| formula | symmetry | case | theory | average volume per atom [Å3/atom] |
|---|---|---|---|---|
| B7N3As2Sb2 | R3m | - | r2SCAN | 11.7 |
| CdZn5SSe5 | P3m1 | -2.4% strain applied along the [11-20] axis | Stillinger-Weber (force field) | 22.9 |